Calculated properties

[DFT-PBE] CoPd3Ge2Si2 (Pm, No. 6): mean distance from Pd to its 10 nearest neighbours = 2.706 Å
[DFT-PBEsol] PdPt3Ge2Si2 (Pm, No. 6): mean distance from Pd to its 10 nearest neighbours = 2.701 Å, mean distance from Pt to its 10 nearest neighbours = 2.702 Å